Calculated properties

Crystal; Space group; System; Theory; Remark; Result
amorphous In-Ga mixed oxide with a molar In-to-Ga ratio of 1:5; -; "O atom (neighbours Ga at 1.82 Å (which has 4 O), Ga at 1.86 Å (5 O), Ga at 2.10 Å (5 O); 2.21 Å from the defect) at an O vacancy (charge +2; the missing O was bonded to 3 Ga; nearest metals Ga at 2.0 Å, Ga at 2.0 Å, Ga at 2.3 Å, Ga at 2.8 Å and Ga at 3.0 Å), 1 eV broadening, energy scale calibrated to ZnO's measured peak"; LAK with a full core hole on r2SCAN geometries; "such values missed their lab check; a learned potential made the glass"; "O K-edge XANES onset energy at σ = 0.25 Mb 531.66 eV; absorption-weighted mean photon energy ⟨E⟩ at the O K edge from 528 to 548 eV 539.11 eV; energy of the 1st of 3 peaks in the oxygen K-edge X-ray absorption spectrum 534.5 eV; O K-edge absorption peak energy (2nd of 3 peaks) 538.8 eV; O K-edge absorption peak energy (3rd of 3 peaks) 545.5 eV"
reaction AlH3(N(CH3)3)* → AlH3* + N(CH3)3* on Al-terminated γ-TiAl(110) precovered with 8.8 Cl per nm²; -; 1.37 nm² cell; rev-vdW-DF2; "this method missed its lab check on clean surfaces' barriers; the layer has a lower arrangement that the search missed; the surface itself rearranges; counts from the reactant's rearranged layer; the search may have missed a lower arrangement of the layer; may include a further rebuilding of the surface; the layer is metastable; only an estimate, as no saddle converged"; "saddle-point energy with respect to the gaseous reactant -0.83 eV; TS energy shift, covered minus clean surface, gas-referenced 0.06 eV"
α-quartz SiO2; P3221; C on O's site next to interstitial Li, charge 0, spin 1/2, about C1 symmetry, nucleus: Si with 3 O at 1.61 to 1.63 Å and 1 C at 1.83 Å, 1.83 Å from the atom with the most spin; DD-PBE0 on HSE06 geometries; -; integrated spin magnetization in the atom's Voronoi volume 0.016 electrons
cubic yttrium(III) oxide; Ia3̄; interstitial oxygen (Oᵢ), net spin 1 μB at charge -1 and 0 μB at charge -2; HSE; "one charge is never the lowest (negative U); such values missed their lab check"; "Franck–Condon relaxation energy in charge state -1 after a vertical transition from charge state -2 1.24 eV; Huang–Rhys factor S for relaxation in charge state -1 from the geometry of charge state -2 35; effective phonon frequency ħΩ for charge state -1 in the -1/-2 configuration coordinate diagram 30 meV; Franck–Condon relaxation energy in charge state -2 after a vertical transition from charge state -1 1.70 eV; Huang–Rhys factor S for relaxation in charge state -2 from the geometry of charge state -1 45; effective phonon frequency ħΩ for charge state -2 in the -1/-2 configuration coordinate diagram 35 meV"
orthorhombic molybdenum mononitride; Pnma; sulfur in an interstitial position (Sᵢ), S takes a site of N and pushes that atom out, under 1 bar each of H2S and H2, if no compound forms; r2SCAN+rVV10 on rescaled r2SCAN geometries; "not checked against measurements; the defect's cell may have distorted, which slightly raises its energy; the small cell strains the interstitial, raising its energy"; "base-10 logarithm of the solid solubility of sulfur at 100 °C in atoms per matrix atom -59.1; base-10 logarithm of the solid solubility of sulfur at 400 °C in atoms per matrix atom -34.0; base-10 logarithm of the solid solubility of sulfur at 800 °C in atoms per matrix atom -22.1"
Si0.5Ge0.5(100)-(2×1), with one Cl on each dimer atom; -; etch step (*Ge)2(*GeCl)SiCl + H(g) → (*Ge)2SiHCl + *GeCl• (H• breaking the Si-Ge dimer bond, from the Si side), at a site with one Si that starts bonded to Cl at 2.04, Ge at 2.38, Ge at 2.39 and Ge at 2.46 Å, whose 2.46 Å bond breaks, 1.22 nm² cell; RPBE//r2SCAN+rVV10; "not checked against measurements; one random arrangement of the alloy"; reaction energy from separated reactants to product -1.20 eV
a-InGaZnO (In:Ga:Zn = 1:1:2); -; "O atom (bonded to 2 In and 2 Zn; 3.01 Å from the defect) at interstitial H (charge -1; as a hydroxyl; nearest metals Zn at 2.5 Å, Zn at 2.6 Å, Zn at 2.6 Å, Zn at 2.6 Å and In at 2.7 Å)"; r²SCAN; "not checked against measurements; a learned potential made the glass; it may ionize in a larger cell; metals trap two of the electrons, and in HSE06 such forms are almost never as stable as charge +1; includes a lasting rearrangement of the glass; without the cell's charged background, about 0.2 eV higher per unit of positive charge; with the core hole its sign may differ"; "initial-state chemical shift of the O 1s binding energy from its mean in the defect-free film -0.10 eV; O 1s binding energy shift in the initial-state approximation, relative to the same atom without the defect -0.14 eV"
GaN(101̄0) with all Ga on-top sites singly occupied by NH₂ and all N on-top sites by H; -; band of the symmetric N-H stretch of weakly hydrogen-bonded NH2 bonded to Ga (4 modes per cell) at the reacting site before the step N-H* + HfCl4 → N-HfCl3* + HCl, 1.0 nm² cell; GGA-PBEsol; not checked against measurements; integrated IR absorption intensity per cell, polarised along the surface normal 0.1 km/mol
hydroxylated wz-ZnO(101̄0) surface bearing 3.0 terminal and 3.0 bridging OH plus 3.0 H₂O per nm²; -; reaction O-H* + AlMe2(OiPr) → O-AlMe(OiPr)* + CH4 (first ligand exchange), 1.34 nm² cell; RPBE//r2SCAN+rVV10; r2SCAN+rVV10 missed its lab check on barriers; "Ea from the adsorbed state 0.97 eV; transition-state energy relative to the separated reactants 0.41 eV; ΔE‡_rev (adsorbed products) 1.31 eV"
magnesia; -; titanium–boron complex (Ti_Mg–B_Mg), charge +2, spin 1/2, about C1 symmetry, nucleus: O with 5 Mg at 2.09 to 2.14 Å and 1 Ti at 2.15 Å, 2.15 Å from the atom with the most spin; r2SCAN on HSE06 geometries; -; "¹⁷O quadrupole coupling constant -0.75 MHz; integrated spin magnetization in the atom's Voronoi volume 0.019 electrons"
chlorinated monoclinic HfO₂(1̄11) surface at a Cl coverage of 9.2 nm⁻²; -; reaction Hf* + 4 Cl* + 4 iPrOH(g) → Hf vacancy + Hf(OiPr)4(g) + 4 HCl(g) at a top Hf atom (originally bonded to 4 O and 3 Cl), 1.31 nm² cell; rev-vdW-DF2//r2SCAN+rVV10; "r2SCAN+rVV10 missed its lab check on which materials etch; includes the strain of a crowded layer; may include a rearrangement of the surface"; energy of the overall reaction per atom removed 1.62 eV
bare AlN(10-10); -; ordered monolayer of the carboxylic acid C13H26O2 (R-COOH → RCOO* + H*, R = dodecyl, H* on a surface anion), 3.24 molecules per nm², 1 per cell; optB88-vdW on rev-vdW-DF2 geometries; "this kind of calculation missed its lab check; such changes were mostly too negative"; Φ_coated − Φ_uncoated (step in E_vac at zero band bending) -1.50 eV
amorphous-phase Ta₃N₅; -; reaction Ta-N + NH3 → Ta-NH2 + H-N of one molecule with one Ta-N bond, at one 2.2 Å bond picked for a low transition state and for a low product, with the attacked Ta bonded to 6 N, and the leaving N to 3 Ta at angles of 94° and 172° to the bond, in the product; r2SCAN+rVV10; "a learned potential made the glass; other bonds change too; the attacked bond doesn't fully break"; "Bader charge on the attacked Ta atom 2.63 e; atoms-in-molecules (AIM) net charge of the leaving nitrogen -1.47 e; q_Bader(N of the molecule) -1.35 e; Bader charge of the transferred hydrogen 0.38 e"
B at the Σ5 (001) twist grain boundary in fcc Cu; -; 1.56 solute atoms per nm²; r²SCAN; this method missed its lab check; lowest segregation energy E_seg,min with respect to the most stable solute site in bulk Cu (negative if bound) -1.58 eV
hydroxyl-terminated α-Al₂O₃(0001) at a bridging OH coverage of 15.3 nm⁻²; -; "C atom (in C5H5Ni; bonded to H, 2 C and Ni; one of 5 alike) of the adsorbed product of the step O-H* + NiCp2 → O-Ni(C5H5)* + CpH, coverage 0.73 per nm²"; PBEsol ΔSCF on r2SCAN+rVV10 geometries; "not checked against measurements; the product may have lower forms"; C 1s binding energy shift relative to C bonded to 4 H in gas-phase CH₄ -2.22 eV
gallium(III) phosphide; -; substitutional cerium impurity at the gallium site (Ce_Ga); r2SCAN with HSE06 band edges; "such peaks were too low in GaN; not checked against measurements"; PL peak position for radiative electron capture by the +1 charge state 1.61 eV
ferroelectric Pca2_1 Hf₀.₅Zr₀.₅O₂(001) film sandwiched between Ti-terminated TiN(111) electrodes under short-circuit conditions; -; 8 cation planes thick, ordered alloy, rock-salt TiN strained to fit the film, single domain, polarization counted from cubic fluorite, with Ga in place of all the outermost cations and 1/2 O removed for each outermost cation at its top interface, polarized away from the top interface, at the interface that the polarization points toward; r2SCAN+rVV10; "not checked against measurements; an interface reacted; the film became distorted at an interface; the film reconstructed here"; "areal density of contacts between oxygen in the film and titanium in the electrode 22.7 per nm²; shortest O(film)–Ti(electrode) distance 2.09 Å; avg. contact length, film O to electrode Ti 2.18 Å; areal density of contacts between hafnium in the film and titanium in the electrode 11.4 per nm²; shortest Hf(film)–Ti(electrode) distance 2.87 Å; avg. contact length, film Hf to electrode Ti 3.21 Å"
Zn4SeS3; P-43m; Ce on Zn's site, an ordered alloy, with the pure elements as reservoirs; rev-vdW-DF2 with HSE06 band edges; not checked against measurements; "ΔHf (EF = E_VBM + Eg/2) -0.81 eV; thermodynamically stable charge state at EF = E_VBM + Eg/2 1 e"
a-InGaZnO (In:Ga:Zn = 2:1:3); -; "O atom (bonded to 1 In, 1 Ga and 1 Zn; 2.80 Å from the defect) at an O vacancy (charge +2; the missing O was bonded to 2 In and 2 Zn; nearest metals In at 2.3 Å, In at 2.6 Å, Zn at 2.7 Å, Zn at 3.0 Å and Zn at 3.1 Å)"; r²SCAN; "not checked against measurements; a learned potential made the glass; without the cell's charged background, about 0.2 eV higher per unit of positive charge; with the core hole its sign may differ"; "initial-state chemical shift of the O 1s binding energy from its mean in the defect-free film 0.04 eV; O 1s binding energy shift in the initial-state approximation, relative to the same atom without the defect 0.37 eV"
thermal ALD of CuAl2 on Al/Cu-terminated θ-CuAl2(101) from Cu(hfac)(vtms), then Al(N(CH3)2)3, then H2; -; doses: 10 Pa for 2 s then 100 Pa for 10 s then 100 Pa for 10 s, with 5 s purges, hfac: hexafluoroacetylacetonate, vtms: vinyltrimethylsilane, SiC5H12; a mean-field microkinetic model on r2SCAN+rVV10//rev-vdW-DF2 (worse than guessing on published processes); "this model missed its lab check; the precursor already loosens a ligand as it lands; the model has no sink for the precursor's carbon, so any that stays limits growth; saturation is unsure, as dense layers rebuild the surface; no growth of CuAl2, with solid AlF3 favoured; that may be false, as this functional puts deposition too far uphill"; "net areal density of Al atoms added per cycle at 100 °C 0.00 atoms/nm²; net areal density of Cu atoms added per cycle at 100 °C 0.00 atoms/nm²"
β-phase ZrF₄(1̄11); -; reaction ZrI* + F* + SiI4(g) → ZrI2* + SiFI3(g) at a top Zr atom (originally bonded to 6 F), 1.80 nm² cell; rev-vdW-DF2//r2SCAN+rVV10; not checked against measurements; ΔE_uptake of the ligand 0.35 eV
the aqueous oxidation of the Ge-Ge bond of GeH-Ge at a corner of a ten-atom cage cut from germanium and capped with H, as on a (111) face (a cluster model of germanium) by HO2⁻; -; 3 further explicit waters, etchant at 1 mol/L, an alternative to the lowest path found, one-step oxidation; ωB97M-V/SMD//B3LYP-D4; "this method missed its lab check; probably too high, as this functional overestimates saddles with a long O-O bond; ωB97M-V's barriers for Ge and SiGe are far above those from measured etch rates"; Gibbs energy of activation at 25 °C taken as the largest increase from the reactants or any preceding minimum 123.7 kJ mol⁻¹
tetragonal (P42/nmc) ZrO2 with Al on 12.5% of the cation sites and compensating vacancies on 3.12% of the O sites, with the dopants filling adjacent cation planes in turn, normal to the polar phase's c axis; -; stress-free, Zr28Al4O62 cell; r2SCAN+rVV10; -; volume/cation 33.04 Å³
perovskite BaTiO₃:La,Sc (2 La_Ba + 2 Sc_Ti per 8 f.u.); -; one quasi-random cell, stress-free, space group Cm; r2SCAN+rVV10; not checked against measurements; "average Sc bond length 2.072 Å; shortest bond distance involving scandium 2.013 Å; effective coordination number (ECoN) of Sc 5.9; maximum displacement d_max of Sc from its ideal site 0.07 Å; maximum displacement d_max of O from its ideal site 0.17 Å"